{"compound": "C24H30Ho2O18P6", "space_group": "P-1", "method": "r²SCAN+rVV10", "distance to the next valence band [eV]": 0.19}